First-principles data

r2SCAN predicts that tetragonal SrRu₂Sb₂ [I4/mmm] has a formation energy from the elements of -0.51 eV atom⁻¹.

r2SCAN+rVV10 gives cubic Rb₂KScCl₆ [Fm3̄m] a formation energy from the elements of -2.41 eV atom⁻¹.